First-principles data

thallium indium disulfide-II, (112̄0) surface, 5.8 Å thick film
functional: WC
ionization energy: 4.73 eV

matlockite-type SrFBr [P4/nmm], (100) surface, 6.3 Å film
functional: revPBE
ionization energy: 5.38 eV